First-principles data

r2SCAN predicts that Hf3Si3P8 (C2, No. 5) has a mean radius of the first coordination shell around the phosphorus site of 2.322 Å. LDA predicts that InBAl2P4 (Pm, No. 6) has a mean radius of the first coordination shell around the phosphorus site of 2.248 Å. r2SCAN gives Sn2Si3GeP8 (Pm) a mean radius of the first coordination shell around the phosphorus site of 2.334 Å. rVV10 predicts that AlB3P4 (C2/m, No. 12) has a mean radius of the first coordination shell around the phosphorus site of 1.902 Å.